| Crystal | Case | Functional | Center-to-ligand d_min(Hf–O) [angstrom] | Longest Hf–O distance from the central atom to a ligand [angstrom] | r(Hf-N) [angstrom] | N-Hf-O bond angle (min.) [deg] | Largest angle subtended at Hf by N and O [deg] | O-Hf-O bond angle (min.) [deg] |
|---|---|---|---|---|---|---|---|---|
| gaseous Hf(OMe)4(NMe3) | name: tetramethoxo(trimethylamine)hafnium | ωB97X-D3(BJ) | 1.940 | 1.983 | 2.433 | 82 | 180 | 98 |